Simulation summary

Compound  Space group  Method  Bulk elastic modulus [GPa]
NaCaLaCl6  No. 143  PET-MAD-S 1.6 (machine-learned potential)  41